With DFT (r2SCAN), we obtain for MgBeTe2 (space group I-42d) a lattice thermal conductivity along the a axis at room temperature from the Boltzmann transport equation with r2SCAN of 16.72 W/m·K, a κ_L along b at room temperature (r2SCAN, phonon BTE) of 16.72 W/m·K, a κ_ph ∥ c (300 K, BTE, r2SCAN) of 14.63 W/m·K, a phonon MFP at 50% of cumulative κ_L at room temperature from the Boltzmann transport equation with r2SCAN of 98.5 nm, a direction-averaged phonon thermal conductivity of the isotopically pure crystal at room temperature from the Boltzmann transport equation with r2SCAN of 18.52 W/m·K and a four-phonon scattering rate of heat-carrying phonons normalized to their total rate at room temperature (Boltzmann equation, r2SCAN functional) of 13.4 %.